Computed values

[ωB97X-D3(BJ)] gaseous CH2Cl⁻, singlet, anion of: chloromethyl radical: central atom–ligand distance d(C–H) = 1.106 Å, C–Cl interatomic distance = 1.916 Å, bond angle ∠(Cl–C–H) = 100 deg, angle subtended at C by two H atoms = 104 deg
[r2SCAN ΔSCF on r2SCAN+rVV10 geometries] α-cristobalite SiO₂(101) with 4.9 Q³ silanols/nm², Cl atom (in C4H9Cl2HfO; bonded to Hf; one of 2 alike) of the adsorbed product of the step O-HfCl3* + tBuOH → O-HfCl2(OtBu)* + HCl (earlier: HfCl4 binds at O-H and loses Cl as HCl), areal coverage of 0.61 per square nanometer (remark: its lab check passed, but had no case like this; the product may have lower forms): Cl 2p3/2 core-electron binding energy (CEBE) from the adsorbate-free substrate's vacuum level on a scale anchored to one measured line = 204.37 eV
[ωB97M-V//r2SCAN+rVV10] amorphous Al2O3 with 7.2 OH per nm², reaction nPrCOOH → C4H7O2* + H* (nPrCOOH = butanoic acid), 1.11 nm² cell (remark: not checked against measurements; one patch of a glass that a learned potential made; other bonds change too; the slab has a lower form): reaction energy to the adsorbed products, relative to the separated reactants = -1.67 eV
[hybrid DFT (HSE06)] vacant O site near the interface of SiO₂ on the (001) surface of Si₀.₇₅Ge₀.₂₅ strained to Si, at a depth of 2.7 Å in amorphous SiO₂ from interface 1, 2-fold coordinated by Si (remark: one site in one model): net spin magnetic moment in charge state 0 = 0.00 Bohr magnetons, d_min(Si–Si) across the vacancy, q = 0 = 2.41 Å
[r2SCAN+rVV10//rev-vdW-DF2] Mo(CH₂CHCH₂)₄(g) + 6 HCHO(g) → Mo(s) + 6 C₂H₂(g) + 6 CO(g) + 10 H₂(g) (remark: this method missed its lab check, putting depositions too far uphill): E_elec(products) − E_elec(reactants) = 17.38 eV, thermodynamic driving force as ΔG of reaction at 200 °C, each gas at 1 bar = 4.78 eV, thermodynamic driving force as ΔG of reaction at 300 °C, each gas at 1 bar = 2.64 eV, thermodynamic driving force as ΔG of reaction at 400 °C, each gas at 1 bar = 0.48 eV
[r2SCAN-D4//ωB97X-D3(BJ)] reactant complex (RC) of the protolysis MoO₂Cl₂(g) + CH₃OH(g) → MoO₂(CH₃O)Cl(g) + HCl(g), singlet state (remark: not checked against measurements): relative enthalpy ΔH at 298 K (isolated reactants taken as zero) = -44.4 kJ/mol
[DFT (r2SCAN)] InAs (F4̄3m, no. 216), [100] tensile deformation with full transverse and shear relaxation: deformation energy ΔE at 1% strain in tension = 0.4 meV per atom, deformation energy ΔE at 2.5% strain in tension = 2.9 meV per atom, deformation energy ΔE at 5% strain in tension = 11.8 meV per atom, deformation energy ΔE at 7.5% strain in tension = 26.9 meV per atom, deformation energy ΔE at 10% strain in tension = 48.5 meV per atom, deformation energy ΔE at 12.5% strain in tension = 76.6 meV per atom
[HSE06 (partly with r2SCAN force constants) + T-matrix and Boltzmann transport] GaInZnO₄ (R3m, no. 160), Si dopant on an In site, modeled as ordered, net charge +1 per defect, ignoring phonon scattering by free carriers, mean over all directions (remark: the same calculation in r2SCAN missed its lab check on dopants that give free carriers; the defect's scattering is probably a little low; the real, disordered material conducts heat much less well): κL at 300 K with 1 × 10¹⁷ defects/cm³ = 25.4 W/m-K, κL at 300 K with 1 × 10¹⁸ defects/cm³ = 25.4 W/m-K, lattice thermal conductivity κl (300 K, 1e19 defects/cm³) = 25.0 W/m-K, κL at 300 K with 1 × 10²⁰ defects/cm³ = 22.4 W/m-K, phononic thermal conductivity at 300 K with 1 × 10²¹ defects per cubic centimetre = 14.3 W/m-K
[DFT-PBEsol] non-polar orthorhombic (Pbcn) HfO2 with In on 6.25% of the cation sites and Ta on 6.25% of the cation sites, stress-free, one quasi-random Hf28In2Ta2O64 cell (remark: not checked against measurements): energy relative to the polar orthorhombic Pca2_1 phase = 45.1 meV per formula unit
[PBEsol on rescaled r2SCAN geometries] TiN (Fm-3m), free-standing 0.59 nm diameter [100] nanowire, 12 atoms per repeat, as Ti6N6: N(EF) = 0.465 states/(eV atom)
[DFT (r2SCAN)] added Ga atom in a-AlN, defect charge +2, energetically preferred site of each cell, arithmetic mean over cells (remark: this method missed its lab check; a learned potential made the glass; charge or spin leaves the guest in some cells): separation of the gallium atom from its closest neighbor = 1.87 Å
[B2GP-PLYP-D3(BJ)//ωB97X-D3(BJ)] gaseous Cu(dmap)2, name: bis(1-dimethylamino-2-propoxo)copper (remark: not checked against measurements): vertical IP = 6.32 eV, adiabatic ionization energy = 6.02 eV, EA_ad (rearranged anion structure) = 1.43 eV
[r2SCAN+rVV10//rev-vdW-DF2] reaction NiCp(NO)(g) + 2 SiH4(g) → NiSi2(s) + 1/3 CpH(g) + 2/3 C2H2(g) + HCN(g) + CO(g) + 13/3 H2(g) (remark: this method missed its lab check, putting depositions too far uphill): E_elec(products) − E_elec(reactants) = 0.36 eV, thermodynamic driving force as ΔG of reaction at 200 °C, each gas at 1 bar = -2.72 eV, thermodynamic driving force as ΔG of reaction at 300 °C, each gas at 1 bar = -3.28 eV, thermodynamic driving force as ΔG of reaction at 400 °C, each gas at 1 bar = -3.86 eV
[ωB97X-D3(BJ)] the gas-phase protolysis SiF4 + HCOOH → SiF3OCHO + HF: ΔS_rxn at 298 K and 1 bar = -3.4 J/(mol K), ZPE contribution to the enthalpy of reaction = -7.7 kJ/mol
[hybrid DFT (HSE06)] an N vacancy near the interface of pseudomorphic Al0.25Ga0.75N on GaN(0001), 3.5 Å into the Al0.25Ga0.75N from interface 1, the Ga face, (0001), of GaN against Al0.25Ga0.75N, at a site bonded to 1 Al + 3 Ga (remark: one site in one model): net spin magnetic moment in charge state +3 = 0.00 Bohr magnetons, d_min(Ga–Ga) across the vacancy, q = +3 = 3.85 Å
[rev-vdW-DF2] W(CH₃)Cl₄* on W(110) (remark: this method missed its lab check): formation energy referenced to solid W and gas-phase CH₄, HCl and H₂ = -4.93 eV
[DFT-PBEsol] double hexagonal close-packed La, DFT-r2SCAN optimised crystal structure (remark: the structure isn't fully relaxed; the lattice has imaginary phonons at 295 K in one or more functionals): ρ₀λ product along a (constant mean free path approximation) = 12.8 ×10⁻¹⁶ Ω m², product of bulk resistivity and electron mean free path for current along c, with constant mean free path = 11.3 ×10⁻¹⁶ Ω m², resistivity-mean free path product ρλ in the constant-λ approximation (from the orientationally averaged conductivity) = 12.3 ×10⁻¹⁶ Ω m²
[ωB97M-V//ωB97X-D3(BJ)] the gas-phase dissociative ionization e⁻ + BMe(OtBu) → BMe + OtBu⁺ (rearranged) + 2 e⁻ (remark: not checked against measurements): 0 K thermochemical threshold energy = 10.45 eV
[hybrid DFT (HSE06)] O-deficient site (V_O) with added F close to the a-HfO₂/a-InGa₃Zn₂O₈ interface, 0.1 Å into the a-HfO₂ from interface 2 (remark: one site in one model; the defect moves or rebonds away from this site; a lower structure may be missing; not checked against measurements): passivation energy with respect to molecular F₂ for EF at midgap of amorphous InGa₃Zn₂O₈ (exothermic < 0) = -2.02 eV, E_reaction (passivation by HF, −1/2 H₂) at EF = E_midgap of a-InGa₃Zn₂O₈, negative for exothermic = 0.88 eV
[DFT-PBEsol] O vacancy in a stack of orthorhombic Hf0.5Zr0.5O2 between TiN(111) electrodes, interface 2, 1.4 Å from the electrode's outermost plane, site bonded to 2 Hf and 3 Ti, 6.3×10¹³ /cm² (remark: one site in one model; the oxide holds a little charge at the Fermi level; only its sign was checked against measurements): ΔΦB,n (> 0 when the effective work function increases) = 0.02 eV
[rev-vdW-DF2] HCN* → CN* + H* on Al/Ir-terminated IrAl(110) (remark: this method missed its lab check): activation barrier relative to the adsorbed reactant = 0.90 eV, TS energy vs. gas-phase reactant = -0.35 eV
[r2SCAN+rVV10//rev-vdW-DF2] reaction SiOCH(CH3)2* → CH3CH(CH3)O* + Si* on Si-terminated C49-TiSi2(021) (axes a < c < b) (remark: the same calculation in rev-vdW-DF2 missed its lab check): activation barrier relative to the adsorbed reactant = 1.00 eV
[RPBE on r2SCAN+rVV10 geometries] one Pt adatom on free-standing graphene containing a V3 triple vacancy (remark: the same calculation in r2SCAN+rVV10 missed its lab check): maximum binding energy over all sites, relative to the free atom (positive = bound) = 7.09 eV, lowest-energy-site energy with respect to an adatom on the pristine monolayer = -6.00 eV
[DD-r2SCAN] beta-Ga2O3 (C2/m), vacancy of O next to interstitial H, on the O site with 3 Ga neighbours at a mean 1.91 Å, net spin 1 μB at charge +2 and 0 μB at charge +1, in a metastable form at charge +2 (remark: one charge is never the lowest (negative U); the pair isn't bound at some charges): mass-weighted atomic displacement between the relaxed +2 and +1 charge states = 2.76 amu^½ Å, ΔR_max between charge states +2 and +1 = 0.26 Å
[RPBE//rev-vdW-DF2] the reaction Ru(C2H5)Cp(CO)2* → Ru(CH3CH)Cp(CO)2* + H* on Ru(0001) precovered with 5.0 O per nm², 1.59 nm² cell (remark: the reactant is unbound in this method, so this means little): activation barrier relative to the adsorbed reactant = 0.64 eV
[LAK on r2SCAN geometries] amorphous InZnO_x (In/Zn = 1/2), In atom (with a share of the trapped electrons; neighbours O at 2.12, 2.13, 2.22, 2.28 and 2.52 Å; nearest metal Zn at 2.67 Å; 1.97 Å from the defect) at an O vacancy (charge 0; the missing O was bonded to 2 In and 2 Zn; nearest metals In at 2.0 Å, Zn at 2.0 Å, Zn at 2.1 Å, In at 2.4 Å and Zn at 3.4 Å) (remark: such values missed their lab check, which had only other elements; a learned potential made the glass; it may ionize in a larger cell): ¹¹⁵In NQCC (C_Q) = 193 MHz, EFG asymmetry parameter η = 0.26
[unimolecular rate theory on CCSD(T)//PBE0-D3(BJ)] gaseous NiF2, 10 Pa mixed with 100 Pa of N₂ (remark: the same calculation in ωB97M-V missed its lab check on main-group rates; the program warned about an electronic state; a large T1 diagnostic): lg(k_upper / s⁻¹) at 100 °C, one-step unimolecular decomposition, sum over channels = -58.4, lg(k_upper / s⁻¹) at 200 °C, one-step unimolecular decomposition, sum over channels = -43.7, lg(k_upper / s⁻¹) at 300 °C, one-step unimolecular decomposition, sum over channels = -34.2, lg(k_upper / s⁻¹) at 400 °C, one-step unimolecular decomposition, sum over channels = -27.6
[HSE06 on r2SCAN geometries] amorphous In-Ga oxide (In:Ga = 1:1), O atom (neighbours Ga at 1.87 Å (which has 4 O), Ga at 1.88 Å (4 O), Ga at 1.91 Å (3 O); 3.16 Å from the defect) at an O vacancy (charge 0; the missing O was bonded to 2 In and 1 Ga; nearest metals Ga at 1.5 Å, In at 1.7 Å, In at 2.7 Å, Ga at 3.1 Å and Ga at 3.2 Å) (remark: such values missed their lab check; a learned potential made the glass): ¹⁷O C_Q = 5.30 MHz, EFG asymmetry parameter η = 0.62
[ωB97X-D3(BJ)] gaseous MoOCl(NEt2)⁺, doublet, cation of: chloro(diethylamido)oxomolybdenum: zero-point energy correction = 3.943 eV
[hybrid DFT (HSE06)] molecular O₂ interstitial defect in amorphous GaZnO (Ga/Zn = 1/5), sites beside voids, averaged (remark: a learned potential made the glass; not checked against measurements, and a related check on crystals missed): Ec − ε(0/2-) = 0.86 eV, Ec − ε(0/-) = 0.97 eV, Ec − ε(-/2-) = 0.69 eV
[hybrid DFT (HSE06)] tin substituting for gallium near the interface of amorphous Al₂O₃ on amorphous InGa₃Zn₂O₈, 0.7 Å into the a-InGa₃Zn₂O₈ from interface 1 (remark: one site in one model; shallow levels aren't counted; includes a wider rearrangement of the stack): lowest-formation-energy charge state with the Fermi level at the valence band edge of amorphous InGa₃Zn₂O₈ = 1 e, stable charge state at the CBM of amorphous InGa₃Zn₂O₈ = -1 e
[RPBE] YRu2Si2 (I4/mmm) (remark: not checked against measurements): spin-summed Fermi surface area = 22.7 Å⁻², mean Fermi velocity vF = 5.52 ×10⁵ m/s, N(EF) = 0.466 states/(eV atom)